r2SCAN+rVV10 run on C16H11BrI2Te [No. 2] finished: Bader volume averaged over C sites = 11.3 Å^3, Bader volume averaged over H sites = 6.8 Å^3, Bader volume averaged over Te sites = 24.1 Å^3, Bader volume averaged over I sites = 50.0 Å^3, Bader volume averaged over Br sites = 33.5 Å^3